B3LYP-D4/C-PCM with 12 explicit outer waters predicts that [La(C4H4O6)(H2O)7]⁺ in aqueous solution (capped square antiprismatic, singlet, ligand bound by 2 carboxyl O, protonated at alcohol O ×2; ligand, in any protonation state: L-tartrate) has a mean bond length from La to the ligand's carboxyl O of 2.600 Å, a mean bond length from La to water of 2.681 Å, a number of hydrogen bonds donated to the outer waters of 11 and a number of hydrogen bonds accepted from the outer waters of 6. B3LYP-D4/C-PCM with 12 explicit outer waters predicts that [La(C6H5O7)(H2O)6] in aqueous solution (tricapped trigonal prismatic, singlet, ligand bound by 3 carboxyl O, protonated at alcohol O; ligand, in any protonation state: citrate) has a mean bond length from La to the ligand's carboxyl O of 2.595 Å, a mean bond length from La to water of 2.693 Å, a number of hydrogen bonds donated to the outer waters of 9 and a number of hydrogen bonds accepted from the outer waters of 11.